formula  symmetry  case  theory  remark  result
AlGa2In5N8  P3m1, trigonal  point defect Vac(Ga)^{0} (site 2 of 2), 48-atom cell  PBEsol  doubtful: the moment doesn't fit the electron count, so bands are partly filled on this k-mesh  M_tot per cell 2.892 μ_B; largest on-site spin moment 0.542 μ_B
MgAg2SiTe4  I-42m  (100) surface, 12.6 Å film  r2SCAN  -  VBM depth below vacuum 5.64 eV
(110)-oriented Bi2InY surface  P4/mmm, tetragonal  5.9 Å film  PET-OMat-S (machine-learned potential)  -  surface energy σ 0.40 J m⁻²
Si3C  P-6m2  N substituting for C, 1 in 8  BEEF-vdW  doubtful  mean density of states in a window of roughly ±0.4 eV centred on E_F 0.162 states/eV per atom